Simulation summary

Si: the Si(001) surface with 1 Cl and 2 H added, structure eaa5bb; DFT-r2SCAN; total energy change from the initial state: -1.50 eV
configuration 485866 of the (+1 N, +1 Ti, +1 H, −1 Zr) defect with charge −2 in m-ZrO2; PBEsol; total energy change from the initial state: -2.17 eV
In2O3: In2O3 with 4 O added, in charge state −2, structure 2bbfd9; PBEsol; total energy change from the initial state: -0.43 eV
HfO2: the (−111) surface of monoclinic HfO2 with 3 F, 1 O and 2 H added, structure 58b3e0; PBEsol; total energy change from the initial state: -0.78 eV
TiN: the TiN(001) surface with 1 N, 1 Si and 1 Ti added, structure aa2dc4; PBEsol; total energy change from the initial state: -4.15 eV
SiC: 4H-SiC with 1 B and 1 N added, and 1 C removed, structure fa1d60; PBEsol; total energy change from the initial state: -1.57 eV
MoS2: monolayer MoS2 with 1 Mo, 1 N and 2 O added, and 2 S removed, structure 824c5c; PBEsol; total energy change from the initial state: 1.70 eV
Ge: germanium with 2 O added and 1 Ge removed, in charge state −2, structure 028de8; PBEsol; total energy change from the initial state: -0.08 eV
MoSe2: monolayer MoSe2 with 1 Mo, 1 Ti and 1 H added, structure c1be81; PBEsol; total energy change from the initial state: -2.18 eV
Ru: the Ru(0001) surface with 2 Cl and 1 Cu added, and 1 Ru removed, structure d6b7ed; DFT-r2SCAN; total energy change from the initial state: -0.28 eV
Al2O3: α-Al2O3 with 1 C and 1 N added, and 1 Al and 2 O removed, structure 7f5f28; PBEsol; total energy change from the initial state: -1.14 eV
GaN: GaN with 2 Mg, 1 O and 2 H added, and 2 Ga and 1 N removed, in charge state −1, structure f22447; PBEsol; total energy change from the initial state: -1.65 eV